Formula	Space group	System	Functional	Remark	Result
hcp zinc	-	-	DFT (PBEsol)	doubtful	⟨vF⟩ 14.69 10⁵ m/s
W₃MoS₂Se₆	Pm, #6	uniaxial [010] strain of -1.5%	GFN1-xTB (tight binding)	-	volume 18 Å³/atom
silver gold rhenium oxide (AgAuRe₂O₈)	I4̄, #82	-	DFT (r2SCAN)	doubtful	hole effective mass (harmonic mean over directions) 2.366 m_e
mercury magnesium zinc sulfide (Hg₂MgZnS₄)	P3m1, #156	P3m1 ordered phase, 20% dissimilar pairs	PET-MAD-S 1.6+D3(BJ) (machine-learned potential)	-	volume 23 Å³/atom